DFT results

NiCF6 in P21 (no spin) was studied in r2SCAN+rVV10, where its ΔE$_f$ equals -1.60 eV per atom.